Computed values

crystal  symmetry  case  method  result  experimental value
MoWSiN  R3m, #160  at a pressure of 1.5 GPa  PBE  V/N 12.4 Å^3/atom  -
ZnSnN2  P3m1  -  PET-OMat-S (machine-learned potential)  V/N 14.0 Å^3/atom  -
B1 GaP  -  -  PET-OMat-S (machine-learned potential)  polycrystalline shear modulus in the Voigt-Reuss-Hill approximation 25.88 GPa; VRH-averaged elastic modulus E 71.07 GPa; energy relative to the Pa-3 phase 243.0 meV/atom  GaP (F-43m): shear modulus 56.5 GPa, Young's modulus 139 GPa (polycrystal, 298 K)
CuZn2GaS4  I-42m  +2% uniaxial strain along [001], other dimensions held  r2SCAN  hole effective mass m_h* harmonically averaged over directions 0.558 m_e; E(ε) − E(0) 2.628 meV/atom; stress along the uniaxial loading direction (positive for tension) 2.202 GPa  -